free-standing (100) slab of tetragonal (P42/nmc) HfO2 with 7 cation layers, bare slab, Miller indices for a 3.6 × 3.6 × 5.2 Å cell / r²SCAN+rVV10 (remark: not checked against measurements) / E_surf (mean of both faces) 1.85 J/m^2 / energy difference E − E_m (m: bulk monoclinic P21/c phase) 734.3 meV per cation / E(parent bulk) − E(monoclinic P21/c bulk) 127.8 meV per cation / absolute difference in E_vac between the top and bottom surfaces 0.00 eV
isolated neutral Cl–Xe diatomic system, zero of energy at infinitely separated atoms, lowest electronic state obtained / scalar-relativistic PBE0 (remark: not checked against measurements) / potential energy of interaction with the atoms 2 Å apart 3.958 eV / potential energy of interaction with the atoms 2.2 Å apart 1.606 eV / potential energy of interaction with the atoms 2.4 Å apart 0.510 eV / potential energy of interaction with the atoms 2.6 Å apart 0.049 eV / potential energy of interaction with the atoms 2.8 Å apart -0.108 eV
clean Mo(110), reaction Mo(cht)(CO)3 → Mo(cht)(CO)2* + CO* (Mo(cht)(CO)3 = tricarbonyl(cycloheptatriene)molybdenum) at a full inhibitor layer of butylphosphonic acid (bound by BuPO3H2 → PC4H10O3* + ½ H2; 5.9 per nm²), less one molecule per cell,, cell footprint 1.54 nm², gas pressure set to 10 Pa / transition-state theory on rev-vdW-DF2//r²SCAN+rVV10 (remark: not checked against measurements; from a constrained structure, not a true saddle; the inhibitors move aside, over an unknown barrier; the reference layer relaxed to a lower form; with estimated vibrations) / log10(k/s⁻¹) from the adsorbed state at 250 °C -67.4
elementary step CCHCHCHC* + * → CHCHC* + CHC* on Ru(10-11) / harmonic transition-state theory on rev-vdW-DF2 (remark: this method missed its lab check on barriers) / log10 of the rate constant of the forward reaction in s⁻¹ at 200 °C 2.3 / log10 of the rate constant of the forward reaction in s⁻¹ at 300 °C 4.2 / log10 of the rate constant of the forward reaction in s⁻¹ at 400 °C 5.5 / log10(k_rev/s⁻¹) at 300 °C, per site at unit coverages 3.1
SnCl4 + CH3OH → Sn(CH3O)Cl3 + HCl (gas-phase protonolysis) / PW6B95-D3(BJ)//ωB97X-D3(BJ) / heat of reaction ΔH at 298 K 53.6 kJ/mol
RhSi (space group Pnma), (001) surface, outer planes as cut: Si/Si/Rh/Rh at depths of 0.0/0.7/1.7/2.3 Å, axes: 5.6 × 3.1 × 6.4 Å / rev-vdW-DF2 (remark: not checked against measurements) / E_vac − E_F 4.85 eV
low-density a-InGaZnO4 (ρ = 4.75 g/cm³), Ga atom (bonded to 4 O; 2.39 Å from the defect) at interstitial H (charge -1; as a hydroxyl; nearest metals Ga at 2.4 Å, In at 2.5 Å, In at 2.6 Å, In at 2.8 Å and Ga at 3.0 Å) / HSE06 on r²SCAN geometries (remark: such values missed their lab check; a learned potential made the glass; it may ionize in a larger cell; metals trap two of the electrons, and in HSE06 such forms are almost never as stable as charge +1; the sign means little, as η is near 1) / nuclear quadrupole coupling constant C_Q of ⁷¹Ga -12.7 MHz
an adlayer of CH3 on Al-terminated Al3Ti(110), 1.4 nm² cell / rev-vdW-DF2 (remark: at best metastable in rev-vdW-DF2) / electron work function at a surface coverage of 7.1 nm⁻² 4.74 eV / electron work function at a surface coverage of 8.6 nm⁻² 4.63 eV / Δq_Bader per adsorbate (mean, negative for electron gain) at 8.6 nm⁻² -0.69 e / electron work function at a surface coverage of 10.0 nm⁻² 4.58 eV / Δq_Bader per adsorbate (mean, negative for electron gain) at 10.0 nm⁻² -0.70 e
monoclinic (P21/c) ZrO2 with Ba on 3.12% of the cation sites and compensating vacancies on 1.56% of the O sites, stress-free, one quasi-random Zr31BaO63 cell / r²SCAN+rVV10 / average effective coordination number of Ba 5.8 / d_mean(Ba), bond length 2.553 angstrom / average effective coordination number of Zr 6.6 / d_mean(Zr), bond length 2.140 angstrom / average effective coordination number of O 3.4 / d_mean(O), bond length 2.142 angstrom
bare TiN (100) substrate, F atom (bonded to Ti of the surface; one of 3 alike) of reacted NF3 (split into N (on N and Ti) and 3 × F (on Ti)), coverage = 0.86/nm2 / PBEsol ΔSCF on r²SCAN+rVV10 geometries (remark: not checked against measurements; other products may be lower) / F 1s core-level shift (CLS) from F bound to N in gas-phase NF3 after conversion to the vacuum scale by adding the adsorbate-free surface's work function -7.96 eV
SiF3I(a) → SiF3(a) + I(a) on the (110) face of CsCl-prototype RuSi terminated by both Ru and Si / harmonic transition-state theory on optB88-vdW//rev-vdW-DF2 (remark: the same calculation in rev-vdW-DF2 missed its lab check on barriers) / log10 of the rate constant of the forward reaction in s⁻¹ at 200 °C 9.5 / log10 of the rate constant of the forward reaction in s⁻¹ at 300 °C 10.0 / log10 of the rate constant of the forward reaction in s⁻¹ at 400 °C 10.4 / log10(k_rev/s⁻¹) at 300 °C, per site at unit coverages -2.7 / log10 of the reactive sticking coefficient at 300 °C -1.7
amorphous Al2O3 on an amorphous SiO2 substrate, Si atom (bonded to 3 O at 1.64 to 1.73 Å and 1 Al at 2.43 Å; 3.1 Å from the defect's centre; 0.4 Å into the amorphous Al2O3 from the interface) at an O vacancy with added H (charge -1; 1.2 Å into the amorphous Al2O3 from the interface) in a stack / PBEsol ΔSCF on HSE06 geometries (remark: atoms' shifts narrowly missed their lab check; one small model of the interface; atoms move off their sites; the frozen core made Si's shifts 12% too large in test molecules) / Si 2p binding energy shift with respect to the same atom without the defect -1.63 eV / Si 2p chemical shift due to initial-state effects, relative to the same atom in the defect-free system -1.18 eV / final-state contribution to the Si 2p core-level shift relative to the same atom without the defect -0.45 eV
gaseous Ir(CO)(NH3), name: ammine(carbonyl)iridium / ωB97X-D3(BJ) / Ir-C internuclear distance 1.818 angstrom / Ir-N internuclear distance 2.155 angstrom / θ_C-Ir-N 180 deg
TaN (space group P-6m2), WC-type structure, in uniaxial strain normal to (11-20), lateral lattice held / r2SCAN / elastic strain energy per atom under a tensile strain of 18% 503.2 meV atom⁻¹ / elastic strain energy per atom under a tensile strain of 21% 641.8 meV atom⁻¹ / elastic strain energy per atom under a tensile strain of 24% 785.5 meV atom⁻¹ / elastic strain energy per atom under a tensile strain of 27% 931.4 meV atom⁻¹ / elastic strain energy per atom under a tensile strain of 30% 1077.2 meV atom⁻¹ / elastic strain energy per atom under a tensile strain of 33% 1220.8 meV atom⁻¹
amorphous Si3N4 surface with 4.3 NH2 nm⁻² and 4.3 NH nm⁻², reaction N-H* + HfI4 → N-HfI3* + HI at a full inhibitor layer of acetic acid (bound by AcOH + NH2* → C2H3O2* + NH3; 4.3 per nm²), supercell area of 1.16 nm² / r²SCAN+rVV10 (remark: one patch of a glass that a learned potential made; the slab has a lower form) / TS bond length of the reacting Hf–N pair 2.16 angstrom / shorter active N-H distance in the transition state 1.68 angstrom / longer reacting N-H distance at the transition state 3.02 angstrom / TS bond length of the reacting Hf–I pair 3.99 angstrom / TS bond length of the reacting H–I pair 1.73 angstrom
a shorted capacitor of wurtzite Al0.67Sc0.33N (0001) between NbO2-ended SrNbO3(001) electrodes, 8 cation planes thick, ordered alloy with zigzag chains of the rarer cation, cubic perovskite SrNbO3 strained to fit the film, abrupt single-domain model, polarity named as it started, planes counted from the interface that the polarization points away from / r²SCAN+rVV10 (remark: not checked against measurements; the film didn't stay uniform, so its phase and any polarization are only the starting ones) / DOS(E_F) of cation plane 7 0.0050 per eV per cation / DOS(E_F) of cation plane 8 0.037 per eV per cation
amorphous ternary oxide containing indium and gallium in a mole ratio of 1 to 2, In atom (bonded to 4 O at 2.02 to 2.13 Å), pristine, quenched model 1 / r²SCAN with semicore states (remark: such values missed their lab check, which had only other elements; a learned potential made the glass; the sign means little, as η is near 1) / C_Q(¹¹⁵In) 297 MHz
Si0.5Ge0.5(100)-(2×1), with one H on each dimer atom, O atom (in O3Ru; bonded to Ru; one of 2 alike) of reacted RuO4 (split into O3Ru (on Ge and Si) and O (on Si)), coverage 0.82 per nm² / r²SCAN on r²SCAN+rVV10 geometries (remark: one random arrangement of the alloy; other products may be lower; less sure, as electrons probably drifted into a level that the hole pulls down) / atoms-in-molecules (AIM) charge on O with the core vacancy present and its charge counted -0.54 e / adsorbate Bader electron gain in the core-hole state (overstates charge transfer) 0.72
gas-phase dissociative ionization e⁻ + BMe(PH3) → B(PH3) + CH3⁺ + 2 e⁻ / ωB97M-V//ωB97X-D3(BJ) (remark: not checked against measurements; a ground state's spin is unsure) / thermodynamic energy threshold E_thr at 0 K 13.40 eV
free-standing (110) slab of tetragonal (P42/nmc) ZrO2 with 6 cation layers, orientation given for a 3.6 × 3.6 × 5.2 Å bulk cell, 1 × 2 nitrogen atoms replacing 1 × 3 oxygen atoms per 26 Å² cell on each face / HSE06 on r²SCAN+rVV10 geometries (remark: not checked against measurements; it may have no barrier to the lower form; only metastable; the k-mesh can miss a band edge) / electron affinity from the bulk band edge for the surface with the higher vacuum level 3.32 eV / electron affinity E_vac − E_C (bulk E_C, lower of the two faces' vacuum levels) 1.48 eV
gaseous MoH(NH2)Cp(CO)(NO) / ωB97X-D3(BJ) / magnitude of the dipole moment 2.98 D
anatase (TiO2)_8 containing 1 substitutional Hf at Ti positions, space group P-42m, zero stress / r²SCAN+rVV10 (remark: not checked against measurements) / average bond length at the Ti sites 1.949 angstrom / shortest Ti–X bond (X = any bonded atom) 1.900 angstrom / effective CN of Ti atoms 5.9 / largest titanium shift from the ideal position 0.07 angstrom / average bond length at the Hf sites 2.047 angstrom / shortest Hf–X bond (X = any bonded atom) 2.026 angstrom
the aqueous cleavage of the Ge-O bond of GeCl2(OH)-OGeH3 (a cluster model of GeO2) by HCl, 3 further explicit waters, etchant at 1 mol/L, its parts already together, associative path / PBE0-D3(BJ)/SMD//B3LYP-D4 (remark: this method missed its lab check) / ΔG‡(25 °C, largest rise from reactants or any earlier minimum) 44.6 kJ/mol / log10 of the pseudo-first-order Eyring rate constant per bond in s⁻¹ at 25 °C and 1 mol/L preassociated etchant 5.0
exchange reaction Ga(CH3)3(g) + AlH(CH3)2(g) → GaH(CH3)2(g) + Al(CH3)3(g) / collision-limit rate theory on CCSD(T)//ωB97X-D3(BJ) (remark: not checked against measurements; no saddle was found, and the real rate may be far lower) / log10 of an upper limit on the rate constant (cm³ molecule⁻¹ s⁻¹) at 100 °C in the high-pressure limit -9.5 / log10 of an upper limit on the rate constant (cm³ molecule⁻¹ s⁻¹) at 200 °C in the high-pressure limit -9.5 / log10 of an upper limit on the rate constant (cm³ molecule⁻¹ s⁻¹) at 300 °C in the high-pressure limit -9.5 / log10 of an upper limit on the rate constant (cm³ molecule⁻¹ s⁻¹) at 400 °C in the high-pressure limit -9.5